Computed values

SiC [P63mc], inversion domain boundary of the type IDB* on (10-10)
functional: LDA on r²SCAN geometries
remark: not checked against measurements
fault energy per unit area: 496 mJ/m²